* TaNbBi2 (Pc): DFT-PBE NbBi–TaBi mixing energy (I41md endmembers as reference) -2.607 meV atom⁻¹